Calculated properties

r2SCAN+rVV10 with HSE06 band edges predicts that the Cu(100)/1L-WSSe (S side down) contact (remark: this method failed a lab check: a barrier's change between two contacts, against spectra) has an electron barrier of 0.497 eV and a hole barrier of 1.433 eV.

r²SCAN predicts that a Ti electrode on a-ZrO2 (remark: a learned potential made the glass; this method failed a lab check: effective work function on HfO₂) has an effective work function of 3.736 eV.

r²SCAN gives a SrSi/Si(100) stack an interface energy of 0.56 J/m².

r2SCAN+rVV10 with HSE06 band edges predicts that the Hf2N2S(0001)/PbI2(0001) [4H polytype] heterojunction has a valence offset (film less substrate) of 0.46 eV.

r2SCAN+rVV10 gives the InGaP2(001) [zincblende (100)]/ZnSnAs2(100) heterojunction, lattice match 4 (remark: not checked against measurements) a valence offset (film less substrate) of -0.45 eV and a conduction offset (film less substrate) of 0.65 eV.

r2SCAN with HSE06 band edges gives a Ho/ZnSe(110) stack (remark: this method failed a lab check: a barrier's change between two contacts on one III–V crystal; this method failed a lab check: a barrier's change between two nitrides or other such compounds on Si or Ge; 4f levels left out) an electron barrier of 0.62 eV and a hole barrier of 1.67 eV.

r2SCAN+rVV10 gives CdSiAs2(110) covered by TaS2(0001) (remark: this method failed a lab check: work of separation) a work of separation of 0.28 J/m².

HSE06 + spin-orbit coupling predicts that the GaSb/In0.75Ga0.25As heterojunction, strained to InP0.8125Sb0.1875 (110) has an electron barrier from the first layer into the second of -0.974 eV, a hole barrier from the first layer into the second of 0.711 eV, a calculated first layer's gap of 0.628 eV and a calculated second layer's gap of 0.365 eV.

r2SCAN+rVV10 gives YScO3(100) covered by BaO2(001) a work of separation of 0.80 J/m², a shortest distance across of 2.32 Å and an interface dipole of -0.89 eV.

r²SCAN predicts that substitutional S on the Si site at the C54-TiSi2(111)/Si(001) interface (impurity sheet density 1.12×10¹⁴ cm⁻²) (remark: a lone dopant may differ; an idealized interface; this method failed its lab check) has an energy relative to the main interface site (in place of Si, in the second atomic layer of C54-TiSi2) of 0.00 eV and an energy relative to the main interface site (in place of Si, in the interior of C54-TiSi2) of 0.61 eV.

r2SCAN+rVV10 gives P63mc CdSe(11-20) on Ibam Ba2ZnBi2(010) a work of separation of 0.78 J/m², a shortest distance across of 3.00 Å and an interface dipole of 2.28 eV.

r2SCAN with HSE06 band edges predicts that a Lu3Si5/Si(110) stack, with B segregated at the interface (remark: this method failed its lab check) has an electron barrier of 0.82 eV and a hole barrier of 0.29 eV.